When LuSc5Au6Sb8 (space group I-4) is calculated with HSE06, the computed bandgap energy is 0.83 eV.

When V$_3$AlO$_6$F$_2$ (space group Pmmn, No. 59) is calculated with r2SCAN+U, the bulk modulus B is 157 GPa.